formula & case & theory & remark & desorption energy (E$_{des}$) of the etch product [eV] \\
\hline
β-ZrF$_4$(100) with one additional formula unit of ZrF$_4$ & reaction Zr(OH)3* + F* → ZrF(OH)3(g) at the added Zr atom (originally bonded to 6 F), 1.54 nm² cell & rev-vdW-DF2//r2SCAN+rVV10 & not checked against measurements & 2.16 \\
amorphous HfOF$_2$ & reaction Hf(CO)2* + 4 F* → Hf vacancy + HfF4(CO)2(g) at a top Hf atom (originally bonded to 6 F), 1.39 nm² cell & rev-vdW-DF2//r2SCAN+rVV10 & not checked against measurements; a state may be metastable; one site of one small amorphous model & 2.33 \\
LaCl3(10-10) & reaction LaBr* + 2 Cl* → La vacancy + LaCl2Br(g) at a top La atom (originally bonded to 8 Cl), 1.96 nm² cell & ωB97M-V//r2SCAN+rVV10 & not checked against measurements & 5.47 \\
(10-14) MnCl$_2$ surface & reaction Mn(en)* + 2 Cl* → Mn vacancy + MnCl2(en)(g) (en = ethylenediamine) at a top Mn atom (originally bonded to 5 Cl), 1.58 nm² cell & r2SCAN+rVV10 & not checked against measurements & 2.66 \\
chlorinated (-111)-oriented slab of monoclinic HfO$_2$ with 9.2 × 10¹⁴ chlorine atoms per cm² & reaction Hf(OiPr)2* + 2 Cl* → Hf vacancy + HfCl2(OiPr)2(g) at a top Hf atom (originally bonded to 4 O and 3 Cl), 1.31 nm² cell & HSE06-D3(BJ)//r2SCAN+rVV10 & not checked against measurements; includes the strain of a crowded layer; may include a rearrangement of the surface & 2.37 \\
ScF$_3$(100) surface at its five-coordinated site & reaction Sc(N2H4)* + 3 F* → Sc vacancy + ScF3(N2H4)(g) at a top Sc atom (originally bonded to 5 F), 1.62 nm² cell & RPBE//r2SCAN+rVV10 & not checked against measurements; includes a rearrangement of the surface; the vacancy's form may be peculiar to r2SCAN+rVV10 & 4.55 \\
GaF$_3$(01-12) with one added GaF$_3$ unit & reaction GaI2* + F* → GaFI2(g) at the added Ga atom (originally bonded to 6 F), 2.01 nm² cell & RPBE//r2SCAN+rVV10 & not checked against measurements & 0.54 \\
fluorinated (-111)-oriented slab of monoclinic HfO$_2$ with 18.3 × 10¹⁴ fluorine atoms per cm² & reaction Hf(dmae)2* + 2 F* → Hf vacancy + HfF2(dmae)2(g) (dmae = 2-dimethylaminoethoxide) at a top Hf atom (originally bonded to 6 F; already out on the surface, 6.3 Å from its lattice site), in a rebuilt form of the surface, 1.31 nm² cell & HSE06-D3(BJ)//r2SCAN+rVV10 & not checked against measurements; includes a rearrangement of the surface; the last uptake includes an O atom's return to its site; the surface has many rebuilt forms, and lower ones may exist; the surface is metastable, as it has a lower form & 3.85 \\